gadolinium gold oxide Gd$_3$AuO$_6$ in P$\bar{1}$, T/K = 300
functional: r²SCAN
median mean free path Λ of thermal energy carriers: 99 nm
median group speed of heat-conducting phonon modes: 2.7 km s⁻¹
κ-weighted median phonon relaxation time: 30 ps

Li2MgSi in P-43m, at 300 K
functional: r²SCAN
frequency at 50% cumulative lattice thermal conductivity for 100 nm grains: 93 cm^-1
frequency at 90% cumulative lattice thermal conductivity for 100 nm grains: 222 cm^-1

Zn$_2$GeSiN$_4$ in I$\bar{4}$
functional: r²SCAN
highest thickness-shear piezoelectric coupling K²: 1.4 %
largest effective transverse piezoelectric coefficient of a clamped film: 0.44 C/m²
maximum thin-film energy harvesting figure of merit: 2.3 GPa

olivine-type Ca$_2$SiS$_4$, n-type conduction
functional: HSE06 with spin–orbit coupling
absolute Seebeck coefficient S(T = 300 K) at doping level N = 1e+18 cm⁻³: -571 uV/K
absolute Seebeck coefficient S(T = 300 K) at doping level N = 1e+19 cm⁻³: -373 uV/K
absolute Seebeck coefficient S(T = 300 K) at doping level N = 1e+20 cm⁻³: -179 uV/K
absolute Seebeck coefficient S(T = 300 K) at doping level N = 1e+21 cm⁻³: -37 uV/K